Computed values

formula; symmetry; case; theory; result
1T-NiTe2; -; (0001) facet, no spin; PBE; γ_surf 0.13 J/m^2
Ac2BrF5; P-3; -; r2SCAN; compression modulus 35 GPa